DFT (r2SCAN) run on Ba3Nb8H2O11 (I4/mmm) finished: bulk elastic modulus = 109 GPa